Calculated properties

NbV₃Au₂ (Amm2, #38) by DFT-r2SCAN → mean bond length at the V site for 12-fold coordination 2.799 Å
Ti2VTa3Ge3 (Amm2) by DFT-r2SCAN → mean bond length at the V site for 12-fold coordination 2.824 Å